Task: estimate the r²SCAN + T-matrix and Boltzmann transport result for the Pt$_{\mathrm{Si}}$ defect in beta-silicon carbide (charge +1, 1 unpaired electron, no free-carrier scattering, 1e20 defects/cm³) (remark: this method missed its lab check on dopants that give free carriers; leaves out scattering by the defect's spin or reorientation; rough, as its electronic state depends on the k-points; sensitive to a small gap between the defect's levels).
Answer: κ$_{lat}$ at room temperature with the defects modeled as pure mass disorder 174 W m⁻¹ K⁻¹

Task: estimate the HSE06 (partly with r²SCAN force constants) + T-matrix and Boltzmann transport result for W on In's site in ZnInGaO4 in R3m (ordered model, charge +2, 1 unpaired electron, no free-carrier scattering, averaged over directions) (remark: the same calculation in r2SCAN missed its lab check on dopants that give free carriers; the defect's scattering is probably a little low; leaves out scattering by the defect's spin or reorientation; the change in the bonds probably reaches beyond the atoms calculated; the real, disordered material conducts heat much less well).
Answer: lattice thermal conductivity at room temperature for a defect concentration of 1 × 10¹⁷ cm⁻³ 24.6 W m⁻¹ K⁻¹, κ$_L$ at room temperature with 1 × 10¹⁸ defects/cm³ 24.5 W m⁻¹ K⁻¹, κ$_{ph}$ (T = 300 K, n$_{def}$ = 1 × 10¹⁹ cm⁻³) 23.6 W m⁻¹ K⁻¹, κ$_{latt}$(300 K) at a defect concentration of 1×10²⁰ cm⁻³ 19.1 W m⁻¹ K⁻¹ and phononic thermal conductivity at room temperature with 1 × 10²¹ defects per cubic centimetre 11.0 W m⁻¹ K⁻¹